DFT results

Within HSE06, rhombohedral Sc-Pd-Cu-Ni compound ScPdCu3Ni (R3m) is found to have a near-Fermi-level density of states (DOS, window half-width ≈ 0.4 eV) of 0.324 states/eV per atom.